Computed values

formula	space group	case	functional	remark	result
wurtzite GaN with La on 8.33% of the cation sites	-	(0001) film at -2% biaxial strain, one quasi-random Ga44La4N48 cell	r²SCAN+rVV10	not checked against measurements	lattice constant a 3.183 Å; lattice constant c 5.316 Å
gas-phase dissociative ionization e⁻ + MgCl(NHtBu) → Mg(NHtBu)⁺ (rearranged) + Cl + 2 e⁻	-	-	PBE0-D3(BJ)//ωB97X-D3(BJ)	not checked against measurements	thermochemical threshold energy at 0 K 11.43 eV
gas-phase reaction Zr(SMe)4 → Zr(SMe)3 + SMe	-	-	a collision-limit estimate on CCSD(T)//PBE0-D3(BJ)	not checked against measurements	log10 of an upper bound on the high-pressure rate constant in s⁻¹ (200 °C) -20.7; log10 of an upper bound on the high-pressure rate constant in s⁻¹ (300 °C) -13.8; log10 of an upper bound on the high-pressure rate constant in s⁻¹ (400 °C) -9.0
CH3CH(CH3)N on the Al/Ni-terminated (110) surface of NiAl	-	-	r²SCAN+rVV10//rev-vdW-DF2	the same calculation in rev-vdW-DF2 missed its lab check	formation energy (against CH4(g), NH3(g) and H2(g)) 1.69 eV
wurtzite AlN with La on 25% of the cation sites, with the dopants filling adjacent basal planes in turn	-	stress-free, Al36La12N48 cell	r²SCAN+rVV10	-	density 4.542 g/cm³
gas-phase reaction NbO(NMe2)3 → Nb(O)H(NMe2)2 + MeN=CH2	-	-	transition-state theory on ωB97M(2)//PBE0-D3(BJ)	not checked against measurements	log10 of the high-pressure rate constant in s⁻¹ (200 °C) -8.1; log10 of the high-pressure rate constant in s⁻¹ (300 °C) -4.4; log10 of the high-pressure rate constant in s⁻¹ (400 °C) -1.7
a 4-atom In cluster on Ru(0001), with a quarter layer of O in hcp hollows (2×2)	-	lowest heaped or upright form	r²SCAN+rVV10	the slab's magnetism may be an artefact	shortest In-In distance within the cluster 2.80 Å; shortest distance to a surface Ru atom 2.56 Å; net Bader charge on the cluster 1.29 e; net Hirshfeld spin moment on the cluster 0.0 μB; adhesion energy against the free cluster frozen in this shape (positive if bound) 7.83 eV
amorphous Ga-Zn-O with Ga:Zn = 2:1	-	O atom (bonded to 3 Ga; 3.77 Å from the defect) at interstitial H (charge -1; as a hydroxyl; nearest metals Ga at 2.5 Å, Ga at 2.5 Å, Zn at 2.6 Å, Zn at 2.7 Å and Ga at 3.1 Å)	LAK on r²SCAN geometries	such values missed their lab check; a learned potential made the glass; metals trap two of the electrons, and in HSE06 such forms are almost never as stable as charge +1; includes a lasting rearrangement of the glass	quadrupole coupling C_Q of ¹⁷O 6.34 MHz
α-quartz SiO2	P3221, No. 154	As-vacancy pair (As_Si–V_O), total magnetic moment 0 μB for q = +1 and 1 μB for q = 0, metastable configuration at q = 0	HISS	other motions may carry the capture; one vibration describes it poorly; from an extrapolated curve; such barriers missed their lab check, and real ones can be far lower	Marcus capture barrier (hole capture at charge 0) 0.37 eV
amorphous In-Ga-O with In:Ga = 1:1	-	H atom (neighbours In at 1.79 Å (which has 4 O); nearest O at 2.71 and 2.72 Å) at an O vacancy holding one H (charge -1; as H on metal; the missing O was bonded to 3 In; nearest metals In at 1.7 Å, In at 1.9 Å, In at 2.4 Å, Ga at 3.4 Å and In at 3.4 Å)	HSE06 on r²SCAN geometries	such values missed their lab check, which had only other elements; a learned potential made the glass; metals trap two of the electrons, and in HSE06 such forms are almost never as stable as charge +1	quadrupole coupling C_Q of ²H 0.050 MHz; field-gradient asymmetry η 0.18
the gas-phase ion-pair formation e⁻ + AlMe3(thf) → AlMe2(thf)⁺ + CH3⁻ + e⁻	-	thf: tetrahydrofuran	r²SCAN-D4//ωB97X-D3(BJ)	not checked against measurements	thermochemical threshold energy at 0 K 8.09 eV
one N atom replacing one O atom in amorphous Ga-Zn oxide (Ga:Zn atomic ratio 1:1)	-	at an O site with original bond lengths of 1.83 and 1.84 Å (Ga–O) and 1.98 Å (Zn–O), EF at the CBM, relative to ½N2 and ½O2	DD-PBE0	a learned potential made the glass; not checked against measurements, and a related check on crystals missed; one site in one model	formation energy (charge +1) 7.78 eV; formation energy (charge -1) 2.64 eV
hydroxylated α-Al2O3(0001) with a bridging OH density of 15.3 nm⁻²	-	band of the O-H stretch of hydrogen-bonded OH bonded to two Al (one mode per cell) at the reacting site after the step O-H* + SiCl4 → O-SiCl3* + HCl, 1.4 nm² supercell	rev-vdW-DF2	such values missed their lab check in r2SCAN+rVV10; the product may have lower forms	harmonic wavenumber 3631 cm-1
wurtzite AlN with B on 8.33% of the cation sites	-	(0001) film at +1% biaxial strain, one quasi-random Al44B4N48 cell, uniform polarization reversal through the layered hexagonal structure	r2SCAN	not checked against measurements	switching barrier 343.4 meV per formula unit; energy of the reversed state relative to the start, with the dopants left in place 0.0 meV per formula unit
InGaZnO4 in a low-density amorphous state at 5.53 g/cm³	-	Ga atom (neighbours O at 1.82, 1.85 and 1.87 Å; H at 1.60 Å; nearest metal Zn at 2.88 Å; 1.6 Å from the defect) at an O vacancy holding two H (charge +2; as one H on metal and a hydroxyl; the missing O was bonded to 1 In and 2 Ga; nearest metals Ga at 1.7 Å, In at 2.2 Å, Ga at 2.5 Å, Zn at 3.0 Å and Ga at 3.5 Å)	r²SCAN ΔSCF	not checked against measurements; a learned potential made the glass; without the cell's charged background, about 0.2 eV higher per unit of positive charge	core-level Ga 2p binding-energy shift (relative to its element's mean in the defect-free film) 0.08 eV
porous organosilica glass (SiCOH) with Me/Si = 2/3 (simulation cell: Si27C18O45H54)	-	reaction Si-O + HBr → Si-Br + H-O of one molecule with one Si-O bond, a single typical 1.61 Å bond between the attacked Si (bound to 4 O) and the leaving O (bound to 2 Si, bond angle 143°)	r²SCAN+rVV10	the glass is a bond-switching model; the highest of 2 saddles	calculated gap of the cell at Γ (at the transition state) 4.39 eV
bare β-Si3N4(0001)	-	surface N atom (bonded to H and 2 Si; 0.3 Å below the adsorbate-free surface's top heavy atom) beside reacted HCl (split into Cl (on Si) and H (on N)), coverage 0.67 per nm²	PBEsol ΔSCF on r²SCAN+rVV10 geometries	its lab check passed, but had no case like this; the surface is metastable, as it has a lower form; other products may be lower	core-level N 1s binding energy (from the vacuum level of the adsorbate-free surface, calibrated to one measured line) 403.64 eV; core-level N 1s binding-energy shift (relative to the substrate's own line) 0.83 eV
atomic O adsorbed on fluorinated β-Ga2O3(010), with 2.9 terminal F and 8.7 bridging F per nm²	-	at an adsorbate coverage of 0.73 per square nanometre	r²SCAN+rVV10	the surface is metastable, as it has a lower form; a bond of the surface opens	deformation energy of the surface 2.47 eV; interaction energy of the deformed adsorbate and surface -4.00 eV; nonlocal dispersion term of the adsorption energy -0.08 eV; zero-point energy change on adsorption 0.09 eV; highest harmonic wavenumber of the adsorbate 922 cm-1
pristine Ir(111)	-	Co atom (in C5H5Co; bonded to 5 C, and to 3 Ir of the surface) of reacted CoCp(CO)2 (split into C5H5Co (on Ir) and 2 × CO (on Ir)), surface concentration Γ = 0.98 nm⁻²	r²SCAN ΔSCF on r²SCAN+rVV10 geometries	its lab check passed, but had no case like this; its calibration, in a metal, may not carry over; other products may be lower; less sure for a transition metal in a compound	core-level Co 2p3/2 binding energy (from the Fermi level, calibrated to one measured line) 778.44 eV
interstitial B at the L1_2 Al3Sc Σ5 (310)[001] symmetric tilt grain boundary	-	solute coverage 0.95 atoms/nm²	RPBE	not checked against measurements	segregation energy from the same sort of site in bulk Al3Sc (negative if bound) (most stable site) -0.92 eV
the gas-phase protolysis SiHCl3 + CH3OH → SiCl3OCH3 + H2	-	-	transition-state theory with Eckart tunneling on PBE0-D3(BJ)//ωB97X-D3(BJ)	the same calculation in ωB97M-V missed its lab check on rates	log10 of the rate constant in cm³ molecule⁻¹ s⁻¹ (100 °C, high-pressure limit) -29.1; log10 of the rate constant in cm³ molecule⁻¹ s⁻¹ (200 °C, high-pressure limit) -26.1; log10 of the rate constant in cm³ molecule⁻¹ s⁻¹ (300 °C, high-pressure limit) -24.0; log10 of the rate constant in cm³ molecule⁻¹ s⁻¹ (400 °C, high-pressure limit) -22.6
wurtzite AlN with B on 12.5% of the cation sites and La on 12.5% of the cation sites	-	stress-free, one quasi-random Al36B6La6N48 cell, single domain	LDA	the same calculation in r2SCAN+rVV10 missed its lab check; uncertain, as one strain is very soft	piezoelectric constant d33 9.4 pm/V; piezoelectric constant d31 -3.8 pm/V; piezoelectric constant d15 -10.6 pm/V
Si3N4 layer on the (001) surface of silicon	-	Si atom (bonded to 1 N at 1.80 Å and 3 Si at 2.35 to 2.47 Å; 1.3 Å into the Si from the interface) in a stack	HSE06 ΔSCF	atoms' shifts narrowly missed their lab check; one small model of the interface; the frozen core made Si's shifts 12% too large in test molecules	core-level Si 2p binding-energy shift (relative to the mean line inside the Si) 0.77 eV
gaseous SiCl3(NSi2H6)⁺	-	doublet, cation of: trichloro(disilylamino)silane	ωB97X-D3(BJ)	-	Si-Cl distance (center to ligand) 1.996 Å; Si-N distance (center to ligand) 1.796 Å; smallest Cl-Si-Cl angle (at the central atom) 113 degrees; largest Cl-Si-Cl angle (at the central atom) 114 degrees; smallest Cl-Si-N angle (at the central atom) 104 degrees; largest Cl-Si-N angle (at the central atom) 108 degrees